## monoclinic MnSnSe4 in C2/m, no. 12, two-dimensional crystal, 2-layer
r²SCAN+rVV10 results
average distance from each atom to its closest neighbor: 2.546 Å
thickness t measured between outermost atomic centres: 9.080 Å
mean interlayer d-spacing: 6.033 Å

## tetragonal NbMn4P2 (1 0 0) in P42/mnm, no. 136, 16.7 Å thick layer
PBEsol results
remark: doubtful
average distance from each atom to its closest neighbor: 2.292 Å
z_max − z_min of the slab's atomic positions: 16.15 Å
shortest interatomic contact: 2.178 Å

## monoclinic Cs2Zn2STe2 (0 1 0) in C2/m, no. 12, 11.0 Å thick layer
HSE06 results
average distance from each atom to its closest neighbor: 2.706 Å
z_max − z_min of the slab's atomic positions: 9.513 Å
shortest interatomic contact: 2.230 Å

## Ga2SSe2 in Cm, (010) surface, 11.3 Å film
HSE06 results
average distance from each atom to its closest neighbor: 2.309 Å
z_max − z_min of the slab's atomic positions: 11.19 Å
shortest interatomic contact: 2.176 Å

## Co2Pt in I41/amd, (001) surface, 21.9 Å film
PBEsol results
average distance from each atom to its closest neighbor: 2.510 Å
z_max − z_min of the slab's atomic positions: 20.00 Å
shortest interatomic contact: 2.424 Å

## SrTeO4 in P2/c, (010) surface, 18.1 Å film
HSE06 results
average distance from each atom to its closest neighbor: 1.982 Å
z_max − z_min of the slab's atomic positions: 16.52 Å
shortest interatomic contact: 1.823 Å

## CeRh2Ge2 in I4/mmm, (100) surface, 8.2 Å film
PBEsol results
average distance from each atom to its closest neighbor: 2.541 Å
z_max − z_min of the slab's atomic positions: 6.559 Å
shortest interatomic contact: 2.392 Å

## MgHfZn, (100) film, about 8 Å thick, with Cd for the outermost Mg
PBEsol results
average distance from each atom to its closest neighbor: 2.804 Å
thickness t measured between outermost atomic centres: 6.895 Å
d_NN between a substituted site and the rest of the film: 2.694 Å

## monoclinic KAl2NbO6 (0 0 1) in C2/c, no. 15, 11.3 Å thick layer
PBEsol results
average distance from each atom to its closest neighbor: 1.889 Å
z_max − z_min of the slab's atomic positions: 9.781 Å
shortest interatomic contact: 1.749 Å

## orthorhombic BaAg (0 1 0) in Pnma, no. 62, 7.3 Å thick layer
r2SCAN results
average distance from each atom to its closest neighbor: 3.133 Å
z_max − z_min of the slab's atomic positions: 5.066 Å
shortest interatomic contact: 2.859 Å

## monoclinic NbWAl6 (0 1 0) in C2/m, no. 12, 9.7 Å thick layer
r2SCAN results
average distance from each atom to its closest neighbor: 2.654 Å
z_max − z_min of the slab's atomic positions: 7.755 Å
shortest interatomic contact: 2.539 Å

## hexagonal WCo (10-10) in P63/mmc, no. 194, 8.3 Å thick layer
r2SCAN results
average distance from each atom to its closest neighbor: 2.408 Å
z_max − z_min of the slab's atomic positions: 6.990 Å
shortest interatomic contact: 2.148 Å

## trigonal SrCaAu2Ga2 (11-20) in P-3m1, no. 164, 4.6 Å thick layer
r2SCAN results
average distance from each atom to its closest neighbor: 2.724 Å
z_max − z_min of the slab's atomic positions: 3.511 Å
shortest interatomic contact: 2.574 Å

## monoclinic Ca3Ga4Si2 (1 1 0) in C2/m, no. 12, 7.8 Å thick layer
r2SCAN results
average distance from each atom to its closest neighbor: 2.632 Å
z_max − z_min of the slab's atomic positions: 6.873 Å
shortest interatomic contact: 2.360 Å

## orthorhombic La2OSe2 (1 0 0) in Cmc21, no. 36, 6.2 Å thick layer
HSE06 results
average distance from each atom to its closest neighbor: 2.515 Å
z_max − z_min of the slab's atomic positions: 5.851 Å
shortest interatomic contact: 2.144 Å

## tetragonal RuPd2NiGe2 (1 0 0) in P42/nmc, no. 137, 3.7 Å thick layer
r2SCAN results
average distance from each atom to its closest neighbor: 2.437 Å
z_max − z_min of the slab's atomic positions: 2.057 Å
shortest interatomic contact: 2.389 Å

## LaScNi2Si2, slab model of the (11-20) surface, ca. 8 Å thick, in the ordered crystal's own setting, outermost La sites occupied by Lu
PBEsol results
average distance from each atom to its closest neighbor: 2.477 Å
thickness t measured between outermost atomic centres: 6.329 Å
d_NN between a substituted site and the rest of the film: 2.832 Å

## CdCN2 in R-3m, (10-10) surface, 6.1 Å film
r2SCAN results
average distance from each atom to its closest neighbor: 1.451 Å
z_max − z_min of the slab's atomic positions: 7.089 Å
shortest interatomic contact: 1.211 Å

## orthorhombic MoO2Cl2 in Pmc21, no. 26, two-dimensional crystal, thickness 1 layer
r²SCAN+rVV10 results
average distance from each atom to its closest neighbor: 1.949 Å
thickness t measured between outermost atomic centres: 4.472 Å
a: 3.928 Å
lattice parameter b: 7.718 Å

## trigonal RhCo3Ni2 (11-20) in P3m1, no. 156, 6.3 Å thick layer
PBEsol results
average distance from each atom to its closest neighbor: 2.387 Å
z_max − z_min of the slab's atomic positions: 5.221 Å
shortest interatomic contact: 2.333 Å

## CaLa3Pt2 in Pmc21, (110) surface, 13.0 Å film
PBEsol results
average distance from each atom to its closest neighbor: 2.878 Å
z_max − z_min of the slab's atomic positions: 11.87 Å
shortest interatomic contact: 2.815 Å

## orthorhombic Ba3Ag5 (1 1 0) in Cmcm, no. 63, 8.9 Å thick layer
PBEsol results
average distance from each atom to its closest neighbor: 2.939 Å
z_max − z_min of the slab's atomic positions: 7.883 Å
shortest interatomic contact: 2.741 Å

## tetragonal BaMn2PAs (1 0 0) in I4mm, no. 107, 7.6 Å thick layer
PBEsol results
average distance from each atom to its closest neighbor: 2.456 Å
z_max − z_min of the slab's atomic positions: 6.104 Å
shortest interatomic contact: 2.199 Å

## TiMoN in I41md, (110) surface, 5.9 Å film
r2SCAN results
average distance from each atom to its closest neighbor: 1.976 Å
z_max − z_min of the slab's atomic positions: 4.522 Å
shortest interatomic contact: 1.866 Å